First-principles data

Ga3 Hf1 Rh4 in P4/mmm, substitutional zinc on the gallium site (site 2 of 3), 1/12 substitution by optB88-vdW (remark: doubtful: it includes the strain energy of another functional's geometry) -> substitution energy -0.03 eV
O6 Sb1 Te1 Tl1 in P312, neutral oxygen vacancy defect, 27-atom supercell, referenced to the pure elements by hybrid DFT (HSE06) (remark: doubtful: it includes the strain energy of another functional's geometry) -> formation energy 2.63 eV
Co6 Ge4 Sc1 Si2 in P6/mmm, (10-11)-oriented surface, slab thickness = 7.4 Å by DFT (r2SCAN) -> surface energy 1.86 J/m²
Pd6 Sb3 Y2 in P31m by TM -> density of states within about 0.4 eV of the Fermi level 0.457 states/eV per atom
Sr2Ni9Ga in Cmmm, Sn substituting for Ga, 1 in 4 by DFT (r2SCAN) (remark: doubtful) -> substitution energy 0.40 eV
MAX-phase Ta2GaC, substitutional molybdenum on the tantalum site, 1/16 substitution by hybrid DFT (HSE06) -> density of states within about 0.4 eV of the Fermi level 0.285 states/eV per atom
Ni2 Pd1 S4 in I41/amd, neutral sulfur vacancy defect, 28-atom supercell, referenced to the pure elements by DFT-PBEsol -> formation energy 1.43 eV
Br1 F2 Na1 Sn1 in P21/m by hybrid DFT (HSE06) -> calculated band gap 4.22 eV